RbBi2BrF6 in Cmmm, #65 by r²SCAN+rVV10 → V/N 18.6 Å^3/atom
Cu2IO6 in C2 by r²SCAN+rVV10 → crystallographic density Dx 6.09 g/cm3, decomposition energy (negative if stable) 37 meV per atom, crystal binding energy relative to isolated atoms 3.45 eV atom⁻¹